Calculated properties

At the r2SCAN level, an O atom (bonded to 2 In and 2 Zn; 3.51 Å from the defect) at interstitial H (charge -1; as a hydroxyl; nearest metals In at 2.6 Å, Zn at 2.6 Å, Ga at 3.0 Å, Ga at 3.0 Å and Ga at 3.1 Å) in amorphous InGaZnO4 with a low mass density of 5.24 g cm⁻³ (remark: such values missed their lab check; a learned potential made the glass; metals trap two of the electrons, and in HSE06 such forms are almost never as stable as charge +1) shows a quadrupole coupling C_Q of ¹⁷O of -1.78 MHz and a field-gradient asymmetry η of 0.86.